{"formula": "RbHgBiBr6", "sg": "No. 149", "case": "(11-20) facet, 14.6-Å-thick slab", "xc": "r²SCAN", "electron affinity [eV]": 4.1}
{"formula": "La2AgP2O", "sg": "C2/m", "case": "(110) surface, 12.1 Å film", "xc": "r2SCAN+D3(BJ)", "electron affinity [eV]": 2.3}
{"formula": "CaLaAgTe3", "sg": "No. 11", "case": "(010) facet, 10.8-Å-thick slab", "xc": "TASK", "electron affinity [eV]": 3.2}
{"formula": "W2S3Te", "sg": "No. 10", "case": "2D form, N = 3 layers", "xc": "rVV10", "remark": "doubtful", "electron affinity [eV]": 3.7}